1. Pd2Si [#189], Y impurity, element-rich limits at μ_i = μ_i(pure element) or where a vacancy formation energy reaches zero, other compounds neglected: PBEsol on r2SCAN geometries (remark: the same calculation in r2SCAN missed its lab check) equilibrium activation energy of diffusion by Pd vacancies, from its most stable site (Pd-rich) 4.10 eV, equilibrium activation energy of diffusion by Pd vacancies, from its most stable site (Si-rich) 1.76 eV